DFT results

PBEsol+D3 run on tetragonal In2NP (space group P-4m2, #115) finished: atomic volume = 19.6 Å^3/atom
PBEsol+D3(BJ) run on α-sodium hydroxide, +3% biaxial strain parallel to (001) finished: hole effective mass m_h* harmonically averaged over directions = 1.325 m₀
PET-MAD-S 1.6 (machine-learned potential) run on W2Mo (space group Fmmm), +1.5% uniaxial strain along [010], other dimensions held finished: E(ε) − E(0) = 4.183 meV atom⁻¹, σ_uniaxial (tensile > 0) = 5.575 GPa
r²SCAN run on WRuO4 (space group P-421m) finished: calculated lowest direct band-gap energy E_dir = 0.359 eV